We ran detailed balance with unit sticking on optB88-vdW//rev-vdW-DF2 on RhCp(CO)2 adsorbed on Rh(111) (remark: the same calculation in rev-vdW-DF2 missed its lab check on binding energies) and found that its log10 of the desorption rate constant in s⁻¹ (200 °C) is -15.2, its log10 of the desorption rate constant in s⁻¹ (300 °C) is -9.4 and its log10 of the desorption rate constant in s⁻¹ (400 °C) is -5.4.
When a Si atom (bonded to C and 3 Cl, and to O of the surface) of intact adsorbed SiMeCl3 on a-Al2O3 with OH coverage of 7.2 nm⁻² (areal coverage of 0.90 per square nanometer) is calculated with HSE06 ΔSCF on r²SCAN+rVV10 geometries (remark: its lab check passed, but had no case like this; one small patch, and a learned potential made the glass; the surface is metastable, as it has a lower form; at best metastable, as a reacted form is lower; a bond of the surface opens), the core-level Si 2p3/2 binding energy (from the vacuum level of the adsorbate-free surface, calibrated to one measured line) is 107.90 eV.
When the reaction 1/4 Ni2Si(s) + SiHCl3(g) → 1/2 NiSi(s) + 3/4 SiCl4(g) + 1/2 H2(g) is calculated with r²SCAN+rVV10//rev-vdW-DF2 (remark: not checked against measurements), the electronic reaction energy is -0.08 eV, the reaction free energy with each gas at 1 bar (200 °C) is -0.15 eV, the reaction free energy with each gas at 1 bar (300 °C) is -0.16 eV and the reaction free energy with each gas at 1 bar (400 °C) is -0.17 eV.
When the gas-phase reaction AlH2Ph → AlH + C6H6 is calculated with r²SCAN-D4//PBE0-D3(BJ) (remark: not checked against measurements), the reaction enthalpy at 298 K is 141.9 kJ/mol.
When Nb2CS2 in R-3m (r2SCAN structure) is calculated with DFT (PBEsol) (remark: without dispersion, so weakly bound layers or chains may lie too far apart), the product ρλ of resistivity and mean free path (constant mean free path, along a) is 14.0 ×10⁻¹⁶ Ω m², the product ρλ of resistivity and mean free path (constant mean free path, along c) is 147 ×10⁻¹⁶ Ω m² and the product ρλ of resistivity and mean free path (constant mean free path, from the conductivity's mean over directions) is 20.0 ×10⁻¹⁶ Ω m².
When cleavage fracture on (-111) planes in HfO2 in P21/c, monoclinic (isostructural with baddeleyite, a < b < c, beta = 100 deg, cleavage plane between adjacent O layers 0.67 Å apart in the bulk) is calculated with DFT (r2SCAN) (remark: not checked against measurements), the relaxed work of separation (both faces together, in the 1×1 cell) is 2.56 J/m², the rigid work of separation (both faces together, unrelaxed) is 3.44 J/m², the peak traction (in rigid separation) is 28.6 GPa, the opening at the peak traction is 0.4 Å and the rigid work of separation per broken bond is 1.18 eV.
When the gas-phase reaction MoOCl4 → MoCl4 + O is calculated with r²SCAN-D4//PBE0-D3(BJ) (remark: not checked against measurements), the reaction enthalpy at 298 K is 487.4 kJ/mol.
When a Zn atom (bonded to 4 O; 3.72 Å from the defect) at interstitial H (charge -1; as H on metal; nearest metals Zn at 1.6 Å, Zn at 1.7 Å, In at 2.3 Å, Ga at 3.3 Å and Zn at 3.5 Å) in low-density amorphous structure of InGaZnO4 at 5.53 grams per cubic centimetre is calculated with DFT (r2SCAN) (remark: not checked against measurements; a learned potential made the glass; usually not the lowest form at this charge; without the cell's charged background, about 0.2 eV higher per unit of positive charge; with the core hole its sign may differ), the initial-state Zn 1s binding-energy shift (relative to its element's mean in the defect-free film) is 0.09 eV and the initial-state Zn 1s binding-energy shift (relative to the same atom without the defect) is -0.35 eV.
We ran r²SCAN molecular dynamics on a lattice O atom given an initial recoil energy in O2Si (α-quartz type, 2-fold Si coordination, 180 atoms per supercell, 0 K, knock-on about 3° off [11-20], at 22° to the vector to a bonded atom, aimed 0.3 Å wide of the O atom 4.9 Å downrange) (remark: this method missed its lab check in oxides; from the kinematics of one head-on collision with a free atom) and found that its minimum Xe ion energy to give the threshold recoil (for any lasting damage) is 96.6 eV and its minimum electron energy to give the threshold recoil (for any lasting damage) is 224 keV.
When the reaction SiH2F* → SiH2* + F* on Si-terminated PtSi(011) (axes b < a < c) is calculated with harmonic transition-state theory on optB88-vdW//rev-vdW-DF2 (remark: the same calculation in rev-vdW-DF2 missed its lab check on barriers), the log10 of the forward rate constant in s⁻¹ (200 °C) is 5.7, the log10 of the forward rate constant in s⁻¹ (300 °C) is 6.8, the log10 of the forward rate constant in s⁻¹ (400 °C) is 7.6 and the log10 of the backward rate constant in s⁻¹ (300 °C, per site at unit coverages) is 4.9.
When CCHCHCHC* → CCHCHCC* + H* on Ru(10-15) is calculated with RPBE//rev-vdW-DF2, the activation barrier from the adsorbed reactant is 0.94 eV.
We ran ωB97M-V/SMD//B3LYP-D4 on the fourth transition state in the aqueous cleavage of the Si-O bond of Si(OSiH3)2(NH2)-OSiH3 (a cluster model of silicon oxynitride) by HF with H3O⁺ (3 further explicit waters, etchant at 1 mol/L, its parts already together, associative path; at this point: Si-O breaks) and found that its Si-O Wiberg bond order (bond to the leaving group) is 0.03, its intrinsic atomic orbital charge on the central Si is 1.92 e and its intrinsic atomic orbital charge on the leaving O is -0.91 e.